Calculated properties

rev-vdW-DF2 gives Co(iPr-amd)2 adsorbed on Co/Si-terminated CoSi(100) precovered with 0.6 iPr-amd per nm² (1.56 nm² cell, iPr-amd: N,N'-diisopropylacetamidinate) (remark: an adsorbed state may be short-lived) a q_Bader(ads) of -0.61 e, a ΔWF on adsorption of -0.62 eV and a highest harmonic vibrational frequency of the adsorbate of 3127 cm⁻¹. r²SCAN+rVV10 predicts that layered hexagonal (held flat) BeO with Zn on 4.17% of the cation sites (stress-free, one quasi-random Be46Zn2O48 cell) has a cell volume divided by the number of cation sites of 16.43 Å3 and a c/a ratio of 1.904. r2SCAN meta-GGA predicts that the Y-H pair (Y_La–H_i) in hexagonal lanthanum oxide (P-3m1) (charge +1, C1 symmetry, local vibrational mode: the 3rd highest of 3, a bend or wag of H across its bond to O) has a kinetic energy distribution (KED) fraction for the H atom in the defect of 0.88, a squared amplitude of the normalised mass-weighted eigenvector on one O atom at a distance of 0.98 Å from the defect H of 0.04, a mode KE fraction on one nearby O of 0.02 and a vibration angle of the defect's H atom with respect to the c-axis of 54 °. HSE06 hybrid DFT predicts that Cr substituting for Zr in m-zirconia (charge -1, spin 3/2, about C1 symmetry, nucleus: Cr with 6 O at 1.93 to 2.23 Å, part of the defect and with the most spin) (remark: not checked against measurements) has a ⁵³Cr quadrupolar coupling constant C_Q of 6.37 MHz and a nuclear quadrupole coupling asymmetry η of 0.35. r²SCAN on r²SCAN+rVV10 geometries gives the reaction Nb-O + HBr → Nb-Br + H-O of one molecule with one Nb-O bond in Nb2O5 (amorphous) (3-bond average, typical sites) (remark: the same calculation in r2SCAN+rVV10 missed its lab check on reaction energies; a learned potential made the glass; the search is unsure in glasses with a metal; many such bonds gave no path; at some sites the attacked bond doesn't fully break) a reaction energy relative to the gas-phase molecule and the pristine glass (negative = exothermic) of 0.39 eV. PBE0-D4//rev-vdW-DF2 gives solid Mn(C13H19)(CO)2 (C13H19 has SMILES C=CCCc1c(C)c(C)c(C)[c-]1C) (molecular crystal, space group P21/c, 4 formula units per primitive cell, hypothetical packing copied from the Re analogue) (remark: the same calculation in rev-vdW-DF2 missed its lab check on differences between like compounds) a ΔE_sub (static, no vibrations) of 91.4 kJ mol⁻¹, a subl. enthalpy (298 K, ΔE_static − 2RT approximation) of 86.4 kJ mol⁻¹ and a dispersion component (D4) of the static energy of sublimation of 101.8 kJ mol⁻¹. r²SCAN-D4//rev-vdW-DF2 predicts that the sublimation Ga2(NHtBu)2(NMe2)4(s) → Ga2(NHtBu)2(NMe2)4(g) (P21/c molecular solid, 2 f.u. in each primitive cell, hypothetical packing borrowed from the analogous aluminum compound) (remark: the same calculation in rev-vdW-DF2 missed its lab check on differences between like compounds) has a ΔE_sub (static, no vibrations) of 127.2 kJ mol⁻¹, a subl. enthalpy (298 K, ΔE_static − 2RT approximation) of 122.2 kJ mol⁻¹ and a dispersion component (D4) of the static energy of sublimation of 86.8 kJ mol⁻¹. r2SCAN meta-GGA gives an O atom (bonded to 3 Ga; 2.73 Å from the defect) at interstitial H (charge -1; as a hydroxyl; nearest metals Ga at 2.4 Å, In at 2.7 Å, Ga at 3.0 Å, Ga at 3.3 Å and Ga at 3.4 Å) in a-InGaZnO (In:Ga:Zn = 1:4:1) (remark: such values missed their lab check; a learned potential made the glass; metals trap two of the electrons, and in HSE06 such forms are almost never as stable as charge +1; includes a lasting rearrangement of the glass) a ¹⁷O C_Q of 4.31 MHz and an asymmetry parameter of the nuclear quadrupole interaction of 0.54. r2SCAN meta-GGA gives the P-Ti pair (P_C–Ti_Si) in 4H-silicon carbide (4H phase, +1 charge state, C_3v configuration) an average distance between the defect P atom and 3 neighboring Si atoms of 2.158 Å and a net spin magnetic moment of 0 Bohr magnetons. r²SCAN+rVV10 gives polar orthorhombic (Pca21) ZrO2 with uncompensated vacancies on 3.12% of the O sites ((111) film at 0% biaxial strain, Zr32O62 cell, lowest unconstrained path found for polarization reversal in 32 formula units) a volume per cation site at the transition state of 33.88 Å3 and a calculated band gap (at the transition state) of 1.3 eV. optB88-vdW on rev-vdW-DF2 geometries predicts that an ordered monolayer of the thiol C8H18S (R-SH → RS* + H*, R = octyl, H* on a surface anion) on clean rutile GeO2(110) (Γ = 2.8 molecules nm⁻², 1/cell) (remark: not checked against measurements; sensitive to the slab's thickness) has a monolayer formation energy per molecule from the uncoated substrate and the vapor (negative values favorable) of -2.36 eV. G0W0@ωB97X-D3(BJ)//ωB97X-D3(BJ) predicts that gaseous RuCl2Br2 (name: dibromodichlororuthenium) (remark: not checked against measurements) has an ionization energy of occupied level 7, counted from the highest, degenerate levels grouped of 13.1 eV, an ionization energy of occupied level 8, counted from the highest, degenerate levels grouped of 13.7 eV, an ionization energy of occupied level 9, counted from the highest, degenerate levels grouped of 13.8 eV, an ionization energy of occupied level 10, counted from the highest, degenerate levels grouped of 14.1 eV, an ionization energy of occupied level 11, counted from the highest, degenerate levels grouped of 14.2 eV and an ionization energy of occupied level 12, counted from the highest, degenerate levels grouped of 24.5 eV. PBEsol on r²SCAN geometries predicts that the recoil ejection of H from the surface of mixed NH2/OH/NH-terminated a-Si2N2O (1.7, 3.4 and 3.4 per nm² respectively) (H recoil perpendicular to and away from the surface, outermost site, 1 H–N surface bond, cell area 1.18 nm², 0 K) (remark: not checked against measurements; a learned potential made the glass) has a ΔE for removal of neutral H to infinity (all atoms frozen) of 5.35 eV. r2SCAN meta-GGA predicts that an In atom (with a share of the trapped electrons; neighbours O at 2.14, 2.14, 2.17 and 2.20 Å; nearest metal Ga at 2.76 Å; 1.41 Å from the defect) at an O vacancy (charge 0; the missing O was bonded to 2 In, 1 Ga and 1 Zn; nearest metals In at 1.4 Å, Ga at 1.7 Å, In at 2.5 Å, Zn at 2.6 Å and In at 3.5 Å) in a-InGaZnO (In:Ga:Zn = 10:1:1) (remark: a learned potential made the glass) has a change in atomic-sphere s occupancy Δn_s (same atom, with the defect minus without) of 0.10. HSE06 hybrid DFT predicts that the C-Sn pair (C_O–Sn_Ga) in monoclinic gallium oxide (charge 0, spin 1/2, on the Ga site with 6 O at a mean 2.00 Å and the O site with 3 Ga at a mean 1.87 Å, about Cs symmetry, nucleus: O with 3 Ga at 1.84 to 1.97 Å, 2.95 Å from the atom with the most spin) (remark: this charge is never the stable one) has a ¹⁷O principal hyperfine coupling constant (smallest in magnitude) of -9.84 MHz, a ¹⁷O A-tensor eigenvalue of intermediate magnitude of -9.87 MHz, a largest-magnitude principal value of the ¹⁷O hyperfine tensor of -24.5 MHz and a core-polarization contribution to the ¹⁷O isotropic hyperfine coupling constant of 3.79 MHz. optB88-vdW//rev-vdW-DF2 gives the reaction SiH3N(CH3)2* → N(CH3)2* + SiH3* on Si-terminated IrSi(011) (axes b < a < c) precovered with 7.6 Cl per nm² (slab area 1.57 × 10⁻¹⁴ cm² per cell) (remark: the same calculation in rev-vdW-DF2 missed its lab check on clean surfaces' barriers; the layer rearranges into a higher form than its reference, and a lower one may exist; it binds differently on the clean surface; the clean surface's value is doubtful) a ΔE_TS relative to the clean surface (gas-phase reference for both) of 2.66 eV. r2SCAN meta-GGA gives an O atom (bonded to 1 In and 2 Ga; 3.31 Å from the defect) at an O vacancy (charge +2; the missing O was bonded to 2 In and 2 Ga; nearest metals Ga at 2.2 Å, In at 2.4 Å, In at 2.5 Å, Ga at 3.0 Å and Ga at 3.3 Å) in a-InGaZnO (In:Ga:Zn = 2:3:1) (remark: not checked against measurements; a learned potential made the glass; without the cell's charged background, about 0.2 eV higher per unit of positive charge; with the core hole its sign may differ) an O 1s binding energy shift without final-state effects, relative to the O average in the defect-free film of -0.17 eV and an O 1s binding energy shift in the initial-state approximation, relative to the same atom without the defect of 0.14 eV. DD-RSH-CAM predicts that Bi substituting for Al in YAG garnet (site 16a, first coordination shell 6 × O, average site–O distance 1.92 Å) (remark: a further charge may be stable) has a q_max (stable charge states) of 2 e and a lowest thermodynamically stable charge state of 0.00 e. HSE06 hybrid DFT gives F on O's site next to La on Hf's site in monoclinic HfO2 (P21/c) (charge +1, spin 1/2, on the O site with 3 Hf at a mean 2.08 Å, about C1 symmetry, nucleus: Hf with 7 O at 2.01 to 2.32 Å, 2.11 Å from the atom with the most spin) a spin density integrated over the atom's Voronoi cell of -0.013 electrons, a PAW-sphere s spin population of the atom of -0.001 electrons and a d contribution to the site's PAW-sphere spin magnetisation of -0.013 electrons. rev-vdW-DF2 predicts that the band of the bend of OH bonded to Si and Y (one mode per cell) at the reacting site before the step Y-O-H* + HfCl4 → Y-O-HfCl3* + HCl (earlier: YCp3 binds at O-H and loses Cp as CpH, then H2O replaces the grafted group's Cp with OH, releasing CpH (twice)) on hydroxylated α-cristobalite SiO2(101) (single silanols, 4.9 OH/nm²) (computational cell 1.6 nm² in area) (remark: not checked against measurements; one OH had gained or lost an atom beforehand, which the equation doesn't show) has an infrared intensity per cell for polarization perpendicular to the surface of 45 km/mol. TASK gives an Ga3-coordinated S that takes the place of an N dangling-bond atom near the interface of SiO2 deposited on polar-face GaN (1.1 Å into the GaN from its (000-1) nitrogen-face interface with SiO2 (interface 2)) (remark: one site in one model; a metastable level in HSE06; the defect moves or rebonds away from this site; the same calculation in HSE06 missed its lab check) an energy of the +2/+1 transition level relative to the valence-band edge of GaN of 0.79 eV. r²SCAN with HSE06 band edges predicts that Nb substituting for Al in normal spinel magnesium aluminate has a zero-phonon energy for electron capture at a centre of charge +2 of 3.74 eV, a relaxation energy for electron capture in charge state +2 of 1.22 eV, an average phonon energy ⟨ħω⟩ for electron trapping at a defect of charge +2 of 88 meV, a lower bound on the Huang–Rhys factor S for electron capture in charge state +2 of 13.9, a classical CC-diagram barrier to nonradiative electron trapping by a defect of charge +2 of 1.31 eV and a spectral width of the emission at T = 300 K (e⁻ capture, initial q = +2) of 0.79 eV. rev-vdW-DF2 on r²SCAN+rVV10 geometries gives the reaction P=O + HCl → P(Cl)-OH of one molecule with one P=O bond in phosphosilicate glass with one P to eight Si (modelled as Si32P4O74) (at one 1.45 Å bond picked as typical, with the attacked P bonded to O at 1.45, O at 1.57, O at 1.58 and O at 1.58 Å, and the double bond's O to 1 P) (remark: not checked against measurements; the glass is a bond-switching model) an E(pre-reaction complex) − E(empty glass) − E(free molecule) of -0.13 eV. HSE06 on r²SCAN geometries gives an O atom (bonded to 2 In and 1 Zn; to 2 In and 2 Zn without the defect; 1.73 Å from the defect) at interstitial H (charge -1; as a hydroxyl; nearest metals Zn at 2.2 Å, Zn at 2.4 Å, Zn at 2.5 Å, In at 3.0 Å and In at 3.1 Å) in a-InGaZnO (In:Ga:Zn = 3:2:1) (remark: such values missed their lab check; a learned potential made the glass; the structure isn't a minimum in HSE06; it may ionize in a larger cell; metals trap two of the electrons, and in HSE06 such forms are almost never as stable as charge +1) a ¹⁷O C_Q of 2.65 MHz. LAK on r²SCAN geometries gives an O atom (bonded to 2 Ga and 1 Zn at 1.85 to 1.96 Å) in amorphous gallium zinc oxide with an atomic Ga:Zn ratio of 1:1 (sample 4, generated by quenching, no defect introduced) (remark: such values missed their lab check; a learned potential made the glass) a ¹⁷O C_Q of 5.42 MHz. rev-vdW-DF2 gives the ALD surface step CH3CH2OH* + O* → CH3CH2O* + OH* on Ru(0001) with 9.8 nm⁻² of preadsorbed O (slab area 1.02 × 10⁻¹⁴ cm² per cell) (remark: this method missed its lab check on clean surfaces' barriers; a lower minimum lies just before the saddle) an activation barrier with respect to the separately adsorbed reactants of 0.33 eV. r²SCAN on HSE06 geometries predicts that Pd substituting for Si in beta-silicon nitride (charge -3, spin 1/2, about C1 symmetry, nucleus: N with 3 Si at 1.72 to 1.77 Å, 4.73 Å from the atom with the most spin) (remark: in a test radical the isotropic part was over 25% off the all-electron value) has an isotropic part of the nitrogen-14 hyperfine tensor of 4.90 MHz and a dipolar hyperfine coupling T of ¹⁴N (A∥ = A_iso + 2T) of 0.69 MHz. RPBE//rev-vdW-DF2 gives HCOOH adsorbed on Rh(111) precovered with 3.0 CH2CHCH2 per nm² (1.01 nm² cell) (remark: the same calculation in rev-vdW-DF2 missed its lab check on clean surfaces) a surface binding energy of the adsorbate, E_b (negative if bound) of 0.36 eV. r²SCAN ΔSCF gives a Ga atom (neighbours O at 1.86, 1.87 and 1.90 Å; H at 1.56 Å; nearest metal Ga at 2.99 Å; 1.56 Å from the defect) at interstitial H (charge -1; as H on metal; nearest metals Ga at 1.6 Å, Zn at 2.2 Å, Zn at 2.6 Å, Ga at 3.1 Å and Ga at 3.2 Å) in a-InGaZnO (In:Ga:Zn = 1:2:1) (remark: not checked against measurements; a learned potential made the glass; usually not the lowest form at this charge; includes a lasting rearrangement of the glass; without the cell's charged background, about 0.2 eV higher per unit of positive charge) a Ga 2p XPS binding energy shift vs. the mean over Ga atoms in the defect-free film of -0.18 eV. harmonic transition-state theory on rev-vdW-DF2 gives the reaction WOF3* → WOF2* + F* on Si-terminated tetragonal WSi2(112) precovered with 12.9 O per nm² (1.24 nm² cell) (remark: this method missed its lab check on clean surfaces' barriers; the surface itself rearranges; the layer rearranges into a higher form than its reference, and a lower one may exist; may include a further rebuilding of the surface; may be too fast, as any rise to the separated fragments isn't counted; a reactant or product has no intact minimum; further bonds break past the saddle) a log10(k_f/s⁻¹) at 200 °C of 12.3, a log10(k_f/s⁻¹) at 300 °C of 12.4 and a log10(k_f/s⁻¹) at 400 °C of 12.4. r²SCAN+rVV10 gives zinc- and hafnium-codoped wurtzite AlN, with 16.7% and 16.7% of cation sites occupied, respectively ((0001) film with ε_xx = ε_yy = +1% in the film plane, one Al32Zn8Hf8N48 SQS supercell, all dipoles reversed together via the layered hexagonal structure) (remark: not checked against measurements) a polarization switching barrier of 255.6 meV per formula unit, a ΔE between final and initial polarization states, E_final − E_initial, with dopants kept on their original sites of -7.9 meV per formula unit and a ferroelectric polarization P_s along c, half of the total reversal 2P_s of 114.8 μC cm⁻². r²SCAN with HSE06 band edges gives Sc substituting for Hf in ordered Hf0.5Zr0.5O2 (P-1) (ordered phase of the alloy) (remark: less sure for a partly filled d or f shell; the host's gap may be too narrow; this method missed its lab check) an ε(+1/-1) − E_v of 0.78 eV and an E_c − ε(+1/-1) of 4.60 eV.